First-principles data

Compound  Case  Method  Remark  Minimum log10 ratio of the uptake rate on Ru(0001) to that on SiO$_2$ at 150 °C  Minimum log10 ratio of the uptake rate on Ru(0001) to that on SiO$_2$ at 250 °C  Minimum log10 ratio of the uptake rate on Ru(0001) to that on SiO$_2$ at 350 °C  Upper end of the range of log10(rate on Ru(0001) / rate on SiO$_2$) for uptake at 150 °C  Upper end of the range of log10(rate on Ru(0001) / rate on SiO$_2$) for uptake at 250 °C  Upper end of the range of log10(rate on Ru(0001) / rate on SiO$_2$) for uptake at 350 °C
bare Ru(0001) versus amorphous SiO2 with 4.1 OH per nm²  initial uptake of tricarbonyl(1,3-cyclohexadiene)ruthenium after the inhibitor aniline (100 Pa; a layer with a one-molecule gap in each cell wherever it stays), precursor at 10 Pa  transition-state theory on r²SCAN+rVV10 (no better than guessing on published processes)  this method missed its lab check on sticking probabilities; first steps on ideal surfaces, not a film's selectivity; one patch of a glass that a learned potential made; the limits are for a further step that takes 1 s or no time; the slab has a lower form; this approach missed its lab check on selectivity; uptake on Ru(0001) may be too high; uptake on SiO2 may be too low  4.6  4.8  4.9  12.4  13.5  12.0